Simulation summary

Task: estimate the HSE06 ΔSCF on r2SCAN geometries result for the nearest metal to an H on metal at an O vacancy holding one H (charge -1; with two electrons trapped on metals) in a-InGaZnO₄ (cooling rate 3 K/ps) (remark: not checked against measurements; a learned potential made the glass; without the cell's charged background, about 0.2 eV higher per unit of positive charge; some sites may ionize in a larger cell; most sites are probably less stable than at charge +1).
Answer: mean Zn 2p core-level binding-energy shift over 7 Zn sites (relative to the Zn mean in the defect-free film) 0.06 eV, lowest shift in Zn 2p core-electron binding energy (ΔCEBE) among 7 zinc sites, measured from the zinc mean in the defect-free film -0.49 eV and highest Zn 2p core-level shift among 7 Zn sites, relative to the mean Zn 2p binding energy of the defect-free film 0.24 eV

Q: What does optB88-vdW//r2SCAN+rVV10 give for the reaction Hf(NMe2)4 → C8H23HfN4* + H* (by C-H scission; Hf(NMe2)4 = tetrakis(dimethylamido)hafnium) at a full inhibitor layer of C6H6 (bound by C6H6 → C6H6*; 2.5 per nm²), less one molecule per cell, on bare (0001) face of ruthenium (in-plane cell area 1.57 nm²) (remark: not checked against measurements; an unconfirmed saddle; the inhibitors move aside, over an unknown barrier)?
A: The ETS − E(separated reactants) is -0.26 eV, the energy barrier with respect to the adsorbed state is 0.70 eV and the inhibitor-induced shift in transition-state energy (inhibited minus uninhibited surface, each at its best site) is 2.46 eV.

Q: What does PBE0-D3(BJ) give for the gas-phase reaction ZnMe(NHEt) → ZnMe + NHEt?
A: The r(Zn-N), leaving ligand, reactant geometry is 1.805 Å, the overall Wiberg-Mayer bond order between the leaving ligand and the rest of the complex is 0.50, the relaxed force constant of the bond that breaks is 343 N/m, the QTAIM charge of the leaving ligand in the reactant is -0.55 e and the bond snapping energy (electronic, unrelaxed fragments) is 326 kJ/mol.

Q: What does HSE06 on r2SCAN+rVV10 geometries give for wurtzite GaN with Sc on 8.33% of the cation sites ((0001) film at -1% biaxial strain, one quasi-random Ga44Sc4N48 cell, lowest unconstrained path found for polarization reversal in 48 formula units)?
A: The computed electronic band gap (at the transition state) is 3.37 eV.

Q: What does r²SCAN give for off-center O on Pt's site in Pt2Si in I4/mmm?
A: The relaxation volume V_rel calculated with a supercell of 216 lattice sites is -2.8 Å^3, the shortest defect–Si distance is 1.73 Å, the distance of the O defect atom from the centre of its site is 0.91 Å and the Q_Bader(O), defect atom is -1.54 e.

Q: What does RPBE on r2SCAN geometries give for platinum substituting for aluminum (Pt_Al) in Al₂Cu in I4/mcm, tetragonal (rich conditions defined by equilibrium with the elemental solids or by vacancy formation energies falling to zero, other intermetallic or compound phases disregarded) (remark: not checked against measurements)?
A: The dissolution energy of Pt from bulk Pt (Cu-rich) is -0.96 eV and the dissolution energy of Pt from bulk Pt (Al-rich) is -0.73 eV.

Q: What does PBE0-D3(BJ)//ωB97X-D3(BJ) give for the gas-phase ligand exchange ScCl3 + Zn(C2H5)2 → Sc(C2H5)Cl2 + Zn(C2H5)Cl (remark: not checked against measurements)?
A: The H(products) − H(reactants) at 298 K is 32.7 kJ/mol.

Q: What does ωB97M-V//r2SCAN+rVV10 give for the etch reaction LaF3(s) + 3 CH3OH(g) → La(OCH3)3(g) + 3 HF(g) of solid LaF₃ in P-3c1 (remark: only r2SCAN+rVV10 has a lab check's verdict)?
A: The ΔE_overall per atom removed is 6.70 eV.